Simulation summary

We ran OFR2 on the lithium copper aluminum selenide LiCuAl2Se4 (I-42m) and found that its V/N is 21.7 Å^3/atom.
When the Mg-Cd-Sn-Bi compound MgCdSn2Bi4 (I-4) is calculated with PBEsol, the lowest optical phonon frequency at Γ (imaginary shown as negative) is 13.55 cm-1.
When the titanium molybdenum silicide TiMoSi (P-62m) is calculated with r²SCAN (remark: doubtful), the electron-phonon resistivity at 300 K is 149.0 micro-ohm cm.
We ran optB88-vdW on Ni7Ag (Fm-3m) and found that its V/N is 11.7 Å^3/atom.
We ran PBEsol on the Pt-Ru-Cu-Al compound PtRuCuAl3 (Pmm2) (remark: without LO-TO splitting) and found that its maximum zone-center phonon frequency (no LO-TO splitting) is 363 cm-1.
We ran PBEsol on VZnAgSO3 (P1) and found that its calculated electronic band gap is 1.30 eV.
We ran PBEsol on the Cu-Sn compound Cu4Sn (I4/m) and found that its electronic density of states near the Fermi level (within about 0.2 eV) is 0.258 states/eV per atom.
When GaScCO (R-3m) (lattice parameters set to ScAlCO values) is calculated with PBEsol, the lowest optical phonon frequency at Γ (imaginary shown as negative) is 100.2 cm-1.
As measured, CoSi2 (Fm-3m) has a Young's modulus of 160 GPa, a C11 of 225 GPa (single crystal, 298 K, ultrasonic), a C12 of 138 GPa (single crystal, 298 K, ultrasonic) and a C44 of 84 GPa (single crystal, 298 K, ultrasonic). When CaF2-type cobalt disilicide is calculated with r²SCAN, the electronic density of states near the Fermi level (within about 0.4 eV) is 0.299 states/eV per atom, the modulus of rigidity (Hill average) is 86.46 GPa, the isotropic Young's modulus in the Voigt–Reuss–Hill (VRH) scheme is 226.8 GPa, the elastic constant C11 is 280.2 GPa, the elastic constant C12 is 160.6 GPa and the elastic constant C44 is 110.7 GPa.
We ran r²SCAN on the Ta-Mo compound Ta5Mo (P2/m) and found that its V/N is 17.6 Å^3/atom.
We ran optB88-vdW on YScZn6 (P4/mmm) and found that its V/N is 17.1 Å^3/atom.
When the strontium osmium oxide Sr2OsO6 (P-3) is calculated with PBEsol (remark: doubtful: two programs disagree under PBEsol), the ⟨ε∞⟩ is 7.314 and the mean long-wavelength refractive index is 2.704.
We ran SevenNet-0 (machine-learned potential) on the cesium rubidium potassium iodide CsRbK2I4 (P2/m) (at 2 GPa) and found that its V/N is 44.3 Å^3/atom.
We ran r²SCAN on GaInAsSb (Pmm2) (under uniaxial strain of -3% in the [100] direction) and found that its longest Ga–X distance (X = first-shell neighbor) is 2.643 Å and its average strain perpendicular to the loading direction is 0.737 %.
When the magnesium copper silver antimonide Mg2CuAgSb2 (P-4m2) is calculated with r2SCAN+D4 (remark: doubtful: it includes the strain energy of another functional's geometry), the E_mix (ref. MgAgSb and MgCuSb, both F-43m) is 5.683 meV atom⁻¹.
We ran r²SCAN on the indium gallium antimonide In2GaSb3 (P3m1) and found that its lattice constant a is 4.542 Å, its unit-cell parameter c is 22.26 Å, its ρ_calc is 5.550 g/cm^3 and its mean nearest-neighbour (NN) spacing is 2.748 Å.